According to transition-state theory on r²SCAN+rVV10 (no better than guessing on published processes), the initial uptake of tricarbonyl(trimethylenemethane)ruthenium after the inhibitor bis(dimethylamino)dimethylsilane (100 Pa; a full layer wherever it stays) on bare Ru(0001) versus hydroxylated monoclinic ZrO2(-111), with 4.5 bridging OH per nm² (precursor partial pressure 10 Pa) (remark: this method missed its lab check on sticking probabilities; first steps on ideal surfaces, not a film's selectivity; this approach missed its lab check on selectivity; uptake on Ru(0001) may be too high; uptake on ZrO2 may be too low) has a log10 of the ratio of the uptake rate on Ru(0001) to that on ZrO2 at 150 °C of 43.5 and a log10 of the ratio of the uptake rate on Ru(0001) to that on ZrO2 at 250 °C of 35.0.